Crystal  System  Functional  Remark  Result
reaction SiIOCH(CH2N(CH3)2)(CH3)* → dmap* + SiI* on Ni/Si-terminated NiSi(010) (axes b < a < c)  dmap: 1-dimethylamino-2-propoxide  rev-vdW-DF2  this method missed its lab check; the saddle has no imaginary mode on a rigid slab  activation barrier relative to the adsorbed reactant 0.08 eV
CH2N* dissociation to HCN* + H* on the RuAl(110) surface exposing both Al and Ru  -  rev-vdW-DF2  this method missed its lab check  activation barrier relative to the adsorbed reactant 0.79 eV
reaction AlH3(N(CH3)3)* → AlH3* + N(CH3)3* on Al/Ni-terminated NiAl(110) precovered with 2.1 PF3 per nm²  surface cell area 0.94 nm²  optB88-vdW//rev-vdW-DF2  the same calculation in rev-vdW-DF2 missed its lab check on clean surfaces' barriers; only an estimate, as no saddle converged  activation barrier relative to the adsorbed reactant 0.89 eV; ETS − E(gas-phase reactant) -1.19 eV
MoO2Cl2(a) → MoO2Cl(a) + Cl(a) on Si-terminated Mo3Si(110) predosed to a coverage of 14.8 H atoms/nm²  surface cell area 1.35 nm²  optB88-vdW//rev-vdW-DF2  the same calculation in rev-vdW-DF2 missed its lab check on clean surfaces' barriers; the layer rearranges into a higher form than its reference, and a lower one may exist; an adsorbed state may be short-lived  activation barrier relative to the adsorbed reactant 0.49 eV